## a shorted capacitor of wurtzite AlN (0001) between Pt(111) electrodes, 8 cation planes thick, fcc Pt strained to fit the film, single domain, with 1/3 F added for each outermost cation at its top interface, polarized away from the top interface, at the interface that the polarization points toward
r²SCAN+rVV10 results
remark: not checked against measurements; an interface reacted
number of contacts from film Al to electrode Pt, normalized by interface area: 24.0 per nm²
shortest Al(film)–Pt(electrode) distance: 2.53 Å
average Al(film)–Pt(electrode) contact distance: 2.71 Å